Simulation summary

Compound; Case; Functional; Remark; Result
OH-terminated amorphous SiO2 (4.1 OH nm⁻²); "reaction O-H* + ZnEt2 → O-ZnEt* + C2H6 (ZnEt2 = diethylzinc) at a full inhibitor layer of (dimethylamino)trimethylsilane (bound by SiMe3(NMe2) + H* → SiC3H9* + C2H7N; 2.8 per nm²), slab cell with a surface area of 1.45 nm²"; r2SCAN+rVV10; "one patch of a glass that a learned potential made; the slab has a lower form"; "TS bond length of the reacting H–C pair 1.45 angstrom; TS bond length of the reacting Zn–O pair 2.12 angstrom; TS bond length of the reacting O–H pair 1.21 angstrom; TS bond length of the reacting Zn–C pair 2.15 angstrom"
amorphous InGaZnO4 (cooled at 3 K/ps); O atom (bonded to 2 In and 1 Ga at 1.90 to 2.13 Å), defect-free, quenched sample 4; LAK on r2SCAN geometries; "such values missed their lab check; a learned potential made the glass"; ¹⁷O NMR quadrupolar coupling parameter C_Q 5.32 MHz